Calculations on La₄Zn₃O₉ (Pnma) with r2SCAN meta-GGA yield a splitting of the top two valence bands of 0.00 eV. With r2SCAN meta-GGA, we obtain for NH₄Zr₂(PO₄)₃ (R3c) a splitting of the top two valence bands of 0.00 eV. Calculations on Sr₃AsCl₃ (Pm3̄m) with r2SCAN+rVV10 yield a splitting of the top two valence bands of 0.00 eV. Calculations on C₁₃H₁₄MnNO₃ (C2) with r2SCAN+rVV10 yield a splitting of the top two valence bands of 0.00 eV.